DFT results

formula; symmetry; case; theory; ionization potential (IP) [eV]
Al3NP2; P3m1; (11-20) surface plane, thickness t = 5.4 Å; DFT-PBEsol; 5.40